Computed values

r²SCAN predicts that Ba<sub>5</sub>Sb<sub>2</sub>OTe [P4/mmm] (on the lattice of Ba5Sb2OSe) has a calculated band gap E<sub>g</sub> of 0.84 eV.